First-principles data

- InRbS2 in R-3m, #166: PBEsol lowest ω_opt(Γ) (< 0 if imaginary) 70.70 cm^-1
- Cs3RbBr4 in Im-3m, on the lattice of Cs3RbCl4: PBEsol lowest ω_opt(Γ) (< 0 if imaginary) 50.06 cm^-1, average electronic part of the relative permittivity 3.426, direction-averaged n(0) 1.851, double refraction (ne − no) 0.000
- Co4FePt4 in I4/mmm, #139: PET-OMat-S (machine-learned potential) lowest ω_opt(Γ) (< 0 if imaginary) 86.82 cm^-1
- Cd5HgS3Te3 in Cm: Stillinger-Weber (force field) lowest ω_opt(Γ) (< 0 if imaginary) 48.75 cm^-1
- Co7K4O16 in P2_1, #4: PET-OMat-S (machine-learned potential) lowest ω_opt(Γ) (< 0 if imaginary) 50.25 cm^-1
- Cr3Mn2Nb2Ru in Pmmm, #47: MACE-MPA-0 (machine-learned potential) lowest ω_opt(Γ) (< 0 if imaginary) 112.7 cm^-1
- C10H12O8 in P-1, #2, at 4.5 gigapascals: r2SCAN+D3(BJ) lowest ω_opt(Γ) (< 0 if imaginary) 80.28 cm^-1
- La3Zn4Si2 in P-62m: PBEsol lowest ω_opt(Γ) (< 0 if imaginary) 78.62 cm^-1
- beta-InSe in P63/mmc, -1% uniaxial strain along [0001]: r2SCAN+D3(BJ) lowest ω_opt(Γ) (< 0 if imaginary) 18.28 cm^-1
- Ga2OTi6 in Fm-3m, #225: SG4 lowest ω_opt(Γ) (< 0 if imaginary) 155.3 cm^-1
- Ag2AlCu in P4/mmm, #123: EAM (force field) lowest ω_opt(Γ) (< 0 if imaginary) 108.2 cm^-1
- Ag2NiSn in P3m1, #156: PET-OMat-S (machine-learned potential) lowest ω_opt(Γ) (< 0 if imaginary) 46.91 cm^-1
- GaMo2Si in P6_3/mmc, #194: PET-OMAD-S (machine-learned potential) lowest ω_opt(Γ) (< 0 if imaginary) 118.8 cm^-1
- RuV6W in P4/mmm, #123: SevenNet-0 (machine-learned potential) lowest ω_opt(Γ) (< 0 if imaginary) 81.44 cm^-1
- Co2GaMg2 in Immm, #71: PET-OMat-S (machine-learned potential) lowest ω_opt(Γ) (< 0 if imaginary) 112.3 cm^-1
- Pb5S2Se2Te in C2/m, #12: PET-OMAD-S (machine-learned potential) lowest ω_opt(Γ) (< 0 if imaginary) 30.82 cm^-1